Simulation summary

| crystal | system | functional | effective coordination number of N | average bond length of N [angstrom] |
|---|---|---|---|---|
| layered hexagonal (held flat) AlN with Mg on 37.5% of the cation sites and Mo on 12.5% of the cation sites | stress-free, one quasi-random Al24Mg18Mo6N48 cell | r2SCAN+rVV10 | 4.3 | 1.988 |